First-principles data

Q: What does r2SCAN + SOC give for holes in the valence band of orthorhombic ordered Hg$_{0.5}$Zn$_{0.5}$S [Pmn2$_{1}$] (remark: The undoped crystal's own electrons and holes change the coefficient by 10 μV/K or more up to 10¹⁸ per cm³ at 900 K, and the second set's often at heavier doping and lower temperature too. Those values hang on the gap, and on giving electrons and holes the same relaxation time. r2SCAN usually makes a gap too narrow. HSE06 gives these bands a gap of 1.48 eV)?
A: The Seebeck coefficient at 600 K and a carrier concentration of 1e+18 cm⁻³ is 621 uV/K, the Seebeck coefficient at 600 K and a carrier concentration of 1e+19 cm⁻³ is 424 uV/K, the Seebeck coefficient at 600 K and a carrier concentration of 1e+20 cm⁻³ is 231 uV/K and the Seebeck coefficient at 600 K and a carrier concentration of 1e+21 cm⁻³ is 92 uV/K.

Task: estimate the HSE06 + SOC result for holes in the valence band of orthorhombic ordered Mg$_{0.75}$Zn$_{0.25}$O [Pmmm].
Answer: Seebeck coefficient at 600 K and a carrier concentration of 1e+18 cm⁻³ 732 uV/K, Seebeck coefficient at 600 K and a carrier concentration of 1e+19 cm⁻³ 534 uV/K, Seebeck coefficient at 600 K and a carrier concentration of 1e+20 cm⁻³ 339 uV/K and Seebeck coefficient at 600 K and a carrier concentration of 1e+21 cm⁻³ 162 uV/K

Q: What does HSE06 + SOC give for holes in the valence band of monoclinic ScSrTe$_{4}$Y [P2/m]?
A: The Seebeck coefficient at 600 K and a carrier concentration of 1e+18 cm⁻³ is 454 uV/K, the Seebeck coefficient at 600 K and a carrier concentration of 1e+19 cm⁻³ is 264 uV/K and the Seebeck coefficient at 600 K and a carrier concentration of 1e+20 cm⁻³ is 117 uV/K.

Task: estimate the r2SCAN + SOC result for holes in Cs4Sb2O5 [Cm].
Answer: Seebeck coefficient at 600 K and a carrier concentration of 1e+18 cm⁻³ 730 uV/K, Seebeck coefficient at 600 K and a carrier concentration of 1e+19 cm⁻³ 531 uV/K, Seebeck coefficient at 600 K and a carrier concentration of 1e+20 cm⁻³ 333 uV/K and Seebeck coefficient at 600 K and a carrier concentration of 1e+21 cm⁻³ 134 uV/K

Q: What does HSE06 + SOC give for holes in the valence band of tetragonal Cd$_{4}$S$_{2}$SeTe [I$\bar{4}$2m]?
A: The Seebeck coefficient at 600 K and a carrier concentration of 1e+18 cm⁻³ is 594 uV/K, the Seebeck coefficient at 600 K and a carrier concentration of 1e+19 cm⁻³ is 399 uV/K, the Seebeck coefficient at 600 K and a carrier concentration of 1e+20 cm⁻³ is 225 uV/K and the Seebeck coefficient at 600 K and a carrier concentration of 1e+21 cm⁻³ is 99 uV/K.

Task: estimate the HSE06 + SOC result for holes in the valence band of monoclinic C$_{3}$H$_{3}$KO$_{3}$ [P2$_{1}$/c] (remark: The holes are so heavy that they may hop rather than move in bands, which the calculation assumes).
Answer: Seebeck coefficient at 600 K and a carrier concentration of 1e+18 cm⁻³ 801 uV/K, Seebeck coefficient at 600 K and a carrier concentration of 1e+19 cm⁻³ 602 uV/K, Seebeck coefficient at 600 K and a carrier concentration of 1e+20 cm⁻³ 404 uV/K and Seebeck coefficient at 600 K and a carrier concentration of 1e+21 cm⁻³ 202 uV/K

Q: What does HSE06 + SOC give for holes in the valence band of cubic BrMoS [F$\bar{4}$3m] (remark: The holes are so heavy that they may hop rather than move in bands, which the calculation assumes)?
A: The Seebeck coefficient at 600 K and a carrier concentration of 1e+18 cm⁻³ is 800 uV/K, the Seebeck coefficient at 600 K and a carrier concentration of 1e+19 cm⁻³ is 602 uV/K, the Seebeck coefficient at 600 K and a carrier concentration of 1e+20 cm⁻³ is 403 uV/K and the Seebeck coefficient at 600 K and a carrier concentration of 1e+21 cm⁻³ is 203 uV/K.

Q: What does HSE06 + SOC give for n-type carriers in tetragonal Ba$_{2}$FInO$_{3}$ [P4/nmm]?
A: The Seebeck coefficient at 600 K and a carrier concentration of 1e+18 cm⁻³ is -468 uV/K, the Seebeck coefficient at 600 K and a carrier concentration of 1e+19 cm⁻³ is -273 uV/K and the Seebeck coefficient at 600 K and a carrier concentration of 1e+20 cm⁻³ is -111 uV/K.

Q: What does r2SCAN + SOC give for holes in the valence band of tetragonal BiCo$_{2}$GaNb$_{2}$ [I$\bar{4}$2d] (remark: The undoped crystal's own electrons and holes change the coefficient by 10 μV/K or more up to 10¹⁹ per cm³ at 900 K, and the second set's often at heavier doping and lower temperature too. Those values hang on the gap, and on giving electrons and holes the same relaxation time. HSE06 gives these bands a gap of 1.25 eV)?
A: The Seebeck coefficient at 600 K and a carrier concentration of 1e+18 cm⁻³ is 781 uV/K, the Seebeck coefficient at 600 K and a carrier concentration of 1e+19 cm⁻³ is 583 uV/K, the Seebeck coefficient at 600 K and a carrier concentration of 1e+20 cm⁻³ is 389 uV/K and the Seebeck coefficient at 600 K and a carrier concentration of 1e+21 cm⁻³ is 211 uV/K.

Q: What does r2SCAN + SOC give for electrons in Sr6SbP3 [P21/m] (remark: The undoped crystal's own electrons and holes change the coefficient by 10 μV/K or more up to 10¹⁸ per cm³ at 900 K, and the second set's often at heavier doping and lower temperature too. Those values hang on the gap, and on giving electrons and holes the same relaxation time. r2SCAN usually makes a gap too narrow. HSE06 gives these bands a gap of 1.28 eV)?
A: The Seebeck coefficient at 600 K and a carrier concentration of 1e+18 cm⁻³ is -651 uV/K, the Seebeck coefficient at 600 K and a carrier concentration of 1e+19 cm⁻³ is -455 uV/K, the Seebeck coefficient at 600 K and a carrier concentration of 1e+20 cm⁻³ is -272 uV/K and the Seebeck coefficient at 600 K and a carrier concentration of 1e+21 cm⁻³ is -105 uV/K.

Task: estimate the HSE06 + SOC result for n-type carriers in tetragonal AgIn$_{2}$SbTe$_{2}$ [I$\bar{4}$m2].
Answer: Seebeck coefficient at 600 K and a carrier concentration of 1e+18 cm⁻³ -201 uV/K and Seebeck coefficient at 600 K and a carrier concentration of 1e+19 cm⁻³ -89 uV/K

Task: estimate the r2SCAN + SOC result for n-type carriers in orthorhombic GeNbRh [Pnma] (remark: The undoped crystal's own electrons and holes change the coefficient by 10 μV/K or more up to 10²¹ per cm³ at 300 K, up to 10²¹ at 600 K and up to 10²¹ at 900 K, and the second set's often at heavier doping and lower temperature too. Those values, of which some even have their sign reversed, hang on the overlap, and on giving electrons and holes the same relaxation time. HSE06 gives these bands no gap).
Answer: Seebeck coefficient at 600 K and a carrier concentration of 1e+18 cm⁻³ 15 uV/K, Seebeck coefficient at 600 K and a carrier concentration of 1e+19 cm⁻³ 15 uV/K, Seebeck coefficient at 600 K and a carrier concentration of 1e+20 cm⁻³ 13 uV/K and Seebeck coefficient at 600 K and a carrier concentration of 1e+21 cm⁻³ -12 uV/K